{"formula": "Ca2MnBr6", "sg": "C2/m", "case": "sheet, 1 layer", "xc": "rVV10", "electron affinity [eV]": 4.51}
{"formula": "trigonal LaHfSbO₆", "sg": "P312", "case": "(112̄0) surface plane, 8.1 Å slab", "xc": "r²SCAN", "electron affinity [eV]": 3.90}
{"formula": "orthorhombic GaAlS₃", "sg": "Pnma", "case": "(010) surface plane, 7.1 Å slab", "xc": "HSE", "electron affinity [eV]": 3.60}
{"formula": "FrK2As", "sg": "Fm-3m", "case": "(110) surface, 5.9 Å film", "xc": "HISS", "electron affinity [eV]": 1.62}